DFT results

α-AlF3 (01-12) surface with one additional AlF3 unit on it, ligand transfer F* + NbCl5 → Cl* + NbFCl4, which hands Cl to the added Al atom (originally bonded to 5 F), lateral cell area of 1.92 nm² by ωB97M-V//r2SCAN+rVV10 (remark: r2SCAN+rVV10 missed its lab check on barriers; a higher saddle may lie on the way; a lower path may exist; the barrier may be largely the molecule's release from another site) -> Ea from the adsorbed state 1.55 eV, transition-state energy relative to the separated reactants -0.26 eV, reverse activation energy from the adsorbed products 1.32 eV, effective barrier including desorption, defined as the largest rise from any state to a later state 1.81 eV
thiophene adsorbed on hydroxylated monoclinic HfO2(-111), with 2.3 terminal OH and 2.3 bridging OH per nm², molecular adsorption, coverage 0.76 nm⁻² by r2SCAN+rVV10 (remark: not checked against measurements) -> binding energy to the surface (negative if bound) -0.87 eV
non-crystalline In–Ga–Zn oxide with [In]:[Ga]:[Zn] = 1:1:4, Zn atom (bonded to 4 O at 1.90 to 2.10 Å) (the lower in coupling of 2 such), pristine, quenched model 2 by r²SCAN (remark: such values missed their lab check; a learned potential made the glass; the sign means little, as η is near 1) -> C_Q (e²qQ/h) of ⁶⁷Zn -22.2 MHz, EFG tensor asymmetry 0.94
NO/t-WSi2(112) (Si-terminated) by RPBE//rev-vdW-DF2 (remark: the same calculation in rev-vdW-DF2 missed its lab check on binding energies; the surface itself rearranges) -> adsorption Gibbs free energy ΔG_ads(T, p) at T = 200 °C and p = 10 Pa, harmonic approximation -0.58 eV, adsorption Gibbs free energy ΔG_ads(T, p) at T = 300 °C and p = 10 Pa, harmonic approximation -0.32 eV, adsorption Gibbs free energy ΔG_ads(T, p) at T = 400 °C and p = 10 Pa, harmonic approximation -0.06 eV
rearranged, initially bare β-Ga2O3(010) with 0.7 O/nm² each replaced by 2 F, reaction O(surface) + 2 HF(g) → 2 F(surface) + H2O(g), lateral cell area of 1.37 nm² by HSE06//r2SCAN+rVV10 (remark: not checked against measurements; a rebuilt layer, which a real surface needn't reach) -> mean differential reaction energy over the range from zero to this coverage -2.22 eV
cubic In3AlAs4 in P-43m, No. 215, substitutional Cl on the As site, alloy with an ordered atomic arrangement by r2SCAN+rVV10 -> nearest-neighbour Cl–Al distance, charge state 0 2.24 angstrom, off-centre displacement of the Cl atom at charge 0 1.06 angstrom
P-doped silica glass (PSG, atomic P/Si = 1/8, Si32P4O74 supercell), one NO molecule, energetically preferred site in one glass model, centered 3.12 Å from the nearest atom of the unperturbed network, closest approach O–O at 3.08 Å, guest at rest by r2SCAN+rVV10 (remark: the glass is a bond-switching model; the search can miss sites where the gas takes an electron or reacts) -> QTAIM charge of the molecule 0.00 e, proportion of the isolated molecule's spin that remains localised on it 0.99, internuclear distance of the molecule's bond 1.165 angstrom, largest shift in position of a host atom 0.04 angstrom, ΔE_strain of the amorphous host 0.00 eV
the gas-phase ligand exchange TiBr4 + SiH(CH3)3 → TiHBr3 + SiBr(CH3)3 by transition-state theory with Eckart tunneling on ωB97M-V//ωB97X-D3(BJ) (remark: not checked against measurements) -> log10 k at 100 °C (high-pressure limit, k in cm³ molecule⁻¹ s⁻¹) -27.7, log10 k at 200 °C (high-pressure limit, k in cm³ molecule⁻¹ s⁻¹) -25.0, log10 k at 300 °C (high-pressure limit, k in cm³ molecule⁻¹ s⁻¹) -23.1, log10 k at 400 °C (high-pressure limit, k in cm³ molecule⁻¹ s⁻¹) -21.8
bare monoclinic WO3(001), ordered monolayer of the phosphonic acid C12H24F3O3P (R-PO(OH)2 → RPO3H* + H*, R = 12,12,12-trifluorododecyl, H* on a surface anion), 3.69 molecules per nm², 2 per cell by rev-vdW-DF2 (remark: this kind of calculation missed its lab check; such tilts were far too large; protons moved, so the layer isn't quite the equation's product) -> mean polar angle of the tail axes w.r.t. the surface normal 49 °
gas-phase dissociative ionization e⁻ + Hf(vinyl)Cl3 → HfCl3 + C2H3⁺ + 2 e⁻ by CCSD(T)//ωB97X-D3(BJ) (remark: not checked against measurements) -> thermochemical onset at 0 K 12.33 eV
the reaction ring-C6* → chain-C6* on Al/Co-terminated CoAl(110), chain-C6: a chain of bare carbon atoms, ring-C6: a ring of bare carbon atoms by rev-vdW-DF2 (remark: this method missed its lab check) -> activation energy from the adsorbed reactant 0.76 eV
4H-SiC in P63mc, Fe on Si's site, 4H polytype, charge +2, spin 1, on the hexagonal site of Si, about C3v symmetry, nucleus: C with 1 Fe at 1.91 Å and 3 Si at 1.92 to 1.93 Å, 1.91 Å from the atom with the most spin, mean of 3 alike by HSE (remark: may be spin-contaminated) -> A(¹³C) principal value (smallest in magnitude) -5.82 MHz, ¹³C hyperfine principal value A2 (intermediate in magnitude) -6.09 MHz, A(¹³C) principal value (largest in magnitude) -24.5 MHz, core-polarization contribution to the ¹³C isotropic hyperfine coupling constant 10.1 MHz